SG4 run on Cd2Zn5S5Se2 (space group R3m, No. 160) finished: hole mass (harmonic mean over directions) = 0.308 m_e
GGA-PBEsol run on barium lead telluride BaPb2Te3 (space group P-3m1, No. 164) finished: hole mass (harmonic mean over directions) = 0.337 m_e
TASK run on S (space group P3221), +1.5% biaxial strain in the (11-20) plane finished: hole mass (harmonic mean over directions) = 1.573 m_e
optPBE-vdW run on Mg4SeSTe2 (space group Aem2, No. 39) finished: hole mass (harmonic mean over directions) = 0.747 m_e, shear modulus (Hill average) = 15.47 GPa, Young's modulus (Hill average) = 41.31 GPa, Poisson's ratio (Hill average) = 0.335, longitudinal speed of sound in a polycrystal = 4.358 km/s
HSE06 hybrid DFT run on neptunium iodide NpI3 (space group P6_3/m, No. 176) (remark: not the ground state; doubtful) finished: hole mass (harmonic mean over directions) = 2.051 m_e
r2SCAN meta-GGA run on hafnium titanium oxide HfTiO4 (space group P-4m2, No. 115) (remark: doubtful) finished: hole mass (harmonic mean over directions) = 1.227 m_e
r2SCAN meta-GGA run on cesium potassium phosphide CsK5P2 (space group P3m1, No. 156) (remark: doubtful) finished: hole mass (harmonic mean over directions) = 2.070 m_e
DFT-LDA run on PbGeTeO6 (space group P-6c2, No. 188) finished: hole mass (harmonic mean over directions) = 0.715 m_e